Calculated properties

At the DFT (r2SCAN) level, Li4AlB6 [P-6m2] shows an average volume per atom of 11 Å3/atom.
According to r2SCAN+rVV10, CdMoTi2 [Fm-3m] has an average volume per atom of 17 Å3/atom.
At the r2SCAN+rVV10 level, ordered HgTe0.5S0.5 [I-42d] shows a calculated bandgap energy of 0.0 eV.
According to DFT (r2SCAN), Zr2CN [R-3m] has a r2SCAN electron-phonon resistivity at 300 K in the lowest-resistivity direction of 12.58 μΩ cm, a ρ_max/ρ_min over crystal directions in r2SCAN of 1.04, a Ziman resistivity ρ_e-ph at T = 77 K (r²SCAN) of 0.80 μΩ cm, a phonon-limited (1/ρ)(dρ/dT) at T = 300 K of 0.48 % per K, a Drude mean free time of electrons at 300 K from the r2SCAN functional of 8.9 fs and an unscreened plasma frequency ω_p from the r²SCAN functional of 6.55 eV.
At the DFT (PBEsol) level, ZrMgAc2O6 [P21/c] shows a calculated bandgap energy of 3.4 eV.
According to an independent-particle absorption spectrum (r2SCAN+rVV10, shifted to HSE06's gap), InMgBr3 [Cmcm] has a birefringence value (Δn) at λ = 589 nm of 0.021, a RI at 589 nm of 2.21 and a calculated optical absorption edge minus bandgap of 0.50 eV.
According to r2SCAN+rVV10, SnTiF6 [R-3] has a magnetic moment of 0.0 μB/atom.
According to DFT (r2SCAN), AlAcSrO4 [I4mm] has a maximum thickness-mode coupling k_t² for longitudinal bulk acoustic waves of 16.9 %, a largest d_33 over all crystal orientations of 24.7 pC/N, a maximum longitudinal piezoelectric stress coefficient of 2.39 C/m2, a maximum effective transverse piezoelectric coefficient e31,f of 1.89 C/m2, a g_33,max of 114.7 mV m/N and a highest thin-film figure of merit for energy harvesting (e31,f²/ε) of 19.1 GPa.
According to hybrid DFT (HSE06), Al2Ge2Te5 [P-3m1] has a calculated lowest direct bandgap of 1.28 eV.
According to r2SCAN+rVV10, BiBr2Cl [Pnma] has an enthalpy of formation of -0.9 eV/atom.
At the DFT (r2SCAN) level, Sn5Ti3Sr [P6/mmm] shows a magnetic moment of 0.0 μB/atom.
According to r2SCAN+rVV10, AlOsNaH6 [F-43m] has an enthalpy of formation of -0.2 eV/atom.
According to hybrid DFT (HSE06), BiMnK [P4/nmm] has a calculated bandgap energy of 1.2 eV.
At the DFT (r2SCAN) level, ScAu2Zn [Fm-3m] shows an enthalpy of formation of -0.6 eV/atom.
According to rev-vdW-DF2, BeCaAsI [P-3m1] has a magnetic moment of 0.0 μB/atom.
At the r2SCAN, from the optical spectrum level, L21 InZrPd2 shows a Drude plasma frequency of 4.37 eV.
According to DFT (r2SCAN), Sc2Ni4Pd2B [P4/mmm] has an enthalpy of formation of -0.6 eV/atom.
According to optB86b-vdW, Zr2HCl4 [Pm] has a magnetic moment of 0.0 μB/atom.
According to r2SCAN, at 300 K with vibrations, gadolinium trifluoride (GdF3) [P63/m] has a phonon-corrected volume V at 300 K from the r2SCAN meta-GGA of 14.33 Å3/atom.
According to r2SCAN+rVV10, for the best-conducting or the mean polarisation, Bi4Na3Sb [P4/mmm] has an energy of the first plasmon for the polarisation of highest conductivity or averaged over polarisations of 4.49 eV.
At the DFT (r2SCAN) level, Ba2Ge2HF [Amm2] shows a magnetic moment of 0.0 μB/atom.
At the DFT (r2SCAN) level, Mg7Bi [P-6m2] shows a magnetic moment of 0.0 μB/atom.
At the DFT (r2SCAN) level, SnNi4Hf [F-43m] shows an average volume per atom of 13 Å3/atom.
At the Boltzmann equation in r2SCAN+rVV10, with Br's mass set to 103.4 level, yttrium oxybromide (YOBr) [P4/nmm] (temperature: 300, mass of: Br, mass: 103.4) shows a relative coherence contribution to the lattice thermal conductivity at 300 K (BTE, r2SCAN, one element's mass changed) of 2 %, a four-phonon contribution to the total scattering rate of heat-carrying phonons at 300 K with one element's mass modified (BTE, r2SCAN) of 10 % and a Λ_50 at 300 K (phonon BTE, r2SCAN, mass of one element changed) of 7.7 nm.
At the DFT (r2SCAN) level, InPd3Na2 [R-3m] shows a calculated density of 6.93 g/cm³, a formation energy with respect to competing phases of -38 meV/atom, an E_coh per atom of 3.18 eV/atom and a DOS at the Fermi level of 0.34 per eV per atom.
According to DFT (r2SCAN), AgCs3P4O12 [P1] has a magnetic moment of 0.0 μB/atom.
At the r2SCAN+D4 level, tungsten(VI) oxide (WO3) [I4mm] (remark: or more) shows a largest principal value of the conduction-band effective mass tensor of 50 m_e and a maximum eigenvalue of the hole effective-mass tensor of 50 m_e. Measurements on WO3 (P21/c) find an electron mass of 0.9 m_e (298 K, approximate value).
According to DFT (r2SCAN), AcHO [P4/nmm] has an enthalpy of formation of -2.4 eV/atom.
According to DFT (PBE), K2GeI4 [Pba2] has a calculated density of 3.50 g/cm³, a formation energy with respect to competing phases of 20 meV/atom and an E_coh per atom of 2.52 eV/atom.
At the phonons alone in r2SCAN, at 300 K level, HfSb [P213] shows an electron λ_mfp (300 K, r2SCAN) of 8.7 nm.
At the DFT (r2SCAN) level, RaGaSiH [P63mc] (remark: with a line 98% as strong at 1247 cm⁻¹) shows a position of the strongest IR band of 867 cm⁻¹.
According to DFT (r2SCAN), anticotunnite magnesium germanide has an average volume per atom of 20 Å3/atom.